{"formula": "cubic NaCdIrH₆", "sg": "F4̄3m", "case": "pressure: 2.5 GPa", "xc": "HISS+SOC", "wavenumber of the lowest-lying optical phonon at the Brillouin zone centre (negative if imaginary) [cm^-1]": 80.99}
{"formula": "ZrRhPdAu", "sg": "Pmmm", "case": "+1.6% uniaxial strain along [010]", "xc": "r2SCAN meta-GGA", "wavenumber of the lowest-lying optical phonon at the Brillouin zone centre (negative if imaginary) [cm^-1]": 113.5}